## TiMoTe3Se, 2D slab
LDA results
remark: doubtful: it includes the strain energy of another functional's geometry
mixing energy relative to isostructural TiMoSe4 and TiMoTe4 sheets: -12.71 meV/atom